Computed values

[r²SCAN] TaSiC₂ in R3m, #160, (11-20)-oriented surface, t_film = 6.4 Å: theoretical lowest direct band-gap energy E_dir = 0.542 eV
[HSE06@PBE] wurtzite GaP in P6₃mc, #186, (11-20)-oriented surface, t_film = 7.7 Å: ionization energy = 5.97 eV [observed: GaP (F-43m): ionisation energy 6.01 eV]
[GGA-PBE] CoTe₂ in Pnnm, #58, (010)-oriented surface, t_film = 9.3 Å: WF = 4.69 eV
[GGA-PBEsol] GaBi in P4/nmm, #129, (001)-oriented surface, t_film = 14.1 Å: ⟨dNN⟩ = 2.910 Å, slab thickness between the outermost nuclei = 12.84 Å, smallest interatomic separation = 2.871 Å